| formula | space group | system | functional | remark | result |
|---|---|---|---|---|---|
| diamond cubic Si | Fd-3m | In on Si's site next to Pt on Si's site, charge 0, spin 1/2, about Cs symmetry, nucleus: Pt with 3 Si at 2.32 to 2.34 Å and 1 In at 2.63 Å, part of the defect, 2.34 Å from the atom with the most spin | HSE06 | - | spin-up minus spin-down electron count in the atom's Voronoi cell 0.190 electrons; spin-up minus spin-down s occupation in the atom's PAW sphere -0.002 electrons; l = 1 component of the spin population in the atom's PAW sphere 0.026 electrons; integrated d spin density inside the atomic PAW sphere 0.049 electrons |
| a-InGaZnO4 (cooling rate 270 K/ps) | - | Ga atom (bonded to 4 O; to 5 O without the defect; 2.96 Å from the defect) at an O vacancy with one H 3.6 Å away (charge -1; as H on metal; the missing O was bonded to 2 In and 1 Ga; the metals nearest to the vacant site are Zn at 1.5 Å, In at 1.9 Å, Zn at 2.1 Å, Zn at 2.6 Å and Ga at 3.0 Å) | r2SCAN | not checked against measurements; a learned potential made the glass; metals trap two of the electrons, and in HSE06 such forms are almost never as stable as charge +1; includes a lasting rearrangement of the glass; without the cell's charged background, about 0.2 eV higher per unit of positive charge; with the core hole its sign may differ | initial-state Ga 1s core-level binding energy shift relative to the Ga average in the defect-free film -0.14 eV; Ga 1s binding energy shift in the initial-state approximation, relative to the same atom without the defect 0.20 eV |
| reaction SiH2I2* → SiH2I* + I* on Si-terminated C54-TiSi2(111) precovered with 3.9 (Cp) per nm² | - | surface cell area 1.82 nm² | harmonic transition-state theory on optB88-vdW//rev-vdW-DF2 | the same calculation in rev-vdW-DF2 missed its lab check on clean surfaces' barriers; the layer has a lower arrangement that the search missed; the barrier may be far too high, as the top wasn't joined to the reactant; any barrier to entering the layer is left out; no saddle, as the path falls straight to the products | log10 of the unblocked reaction probability per gas-surface encounter at 300 °C (no blocking by the layer) -9.4 |
| HfO2 on In3GaZn2O8 (both amorphous) | - | Zn atom (bonded to 3 O at 1.90 to 2.04 Å and 1 N at 2.01 Å; bonded to the added N; 1.3 Å into the amorphous In3GaZn2O8 from the interface) at an O vacancy with added NH (charge +2; 0.4 Å into the amorphous In3GaZn2O8 from the interface) in a stack | r2SCAN ΔSCF on HSE06 geometries | atoms' shifts narrowly missed their lab check; one small model of the interface; includes a wider rearrangement of the stack; the passivant doesn't stay bonded at the defect; a lower structure may be missing | ΔEB(Zn 2p) referenced to the average line position inside the a-In3GaZn2O8 layer without the defect 0.01 eV |